| crystal | symmetry | system | functional | remark | result |
|---|---|---|---|---|---|
| YCuSi | Pmmm | - | MS-B86bl | - | DOS within ~0.4 eV of EF 0.453 states/eV per atom |
| CaYS2 | R-3m | Pb_Ca defect, 1 in every 7 substituted | hybrid DFT (HSE06) | - | DOS within ~0.4 eV of EF 0.316 states/eV per atom |
| Co3Ni5Ge8 | Pm | - | r²SCAN-L | - | DOS within ~0.4 eV of EF 0.393 states/eV per atom |
| WCr2 | Fd-3m | - | hybrid DFT (HSE06) | - | DOS within ~0.4 eV of EF 0.803 states/eV per atom |
| MgYAgCu | F-43m | - | HSE03 | - | DOS within ~0.4 eV of EF 0.608 states/eV per atom |
| In4GaAlSb6 | Pmm2 | Pb_In defect (site 2 of 4), 1 in every 8 substituted | DFT (PBEsol) | - | DOS within ~0.4 eV of EF 0.428 states/eV per atom |
| Mn3FeAl4 | P4/mmm | Al_Mn^0 defect (next to 8 Al and 6 Mn), 32 atoms/cell | DFT (PBEsol) | - | DOS within ~0.4 eV of EF 0.850 states/eV per atom; near-EF spin polarization -42.71 %; total spin magnetic moment of the cell 21.8 Bohr magnetons; largest on-site spin moment 2.087 Bohr magnetons |
| MgPdGa | P-6m2 | - | DFT (PBEsol) | doubtful | DOS within ~0.4 eV of EF 0.322 states/eV per atom |